ordered Mg₀.₅Cd₀.₂₅Hg₀.₂₅Se (space group Pm, monoclinic) by SevenNet-0 (machine-learned potential) (remark: without LO-TO splitting) -> highest zone-center phonon 259 cm-1
Sr2ZrAlO6 (space group Fm-3m) by DFT-r2SCAN -> density of states within about 0.2 eV of the Fermi level 0.456 states/eV per atom, shear modulus (Hill average) 92.18 GPa, Young's modulus (Hill average) 233.4 GPa, elastic constant C11 302.7 GPa, elastic constant C12 98.17 GPa, elastic constant C44 86.01 GPa